Computed values

When interstitial B at the C54-TiSi$_{2}$(001)/N-terminated TiN(111) coincidence interface (one solute atom per 1.38 nm², matched at 7:19 surface cells, rotated by 4.2°, TiN strained by -3.1% and -3.6%, with a the shortest axis and c the longest) is calculated with r2SCAN (remark: not checked against measurements; an idealized interface, with no sites tried inside the TiN), the most negative segregation energy from an interstitial site in bulk TiSi$_{2}$ (negative if segregation is favoured) is -0.77 eV.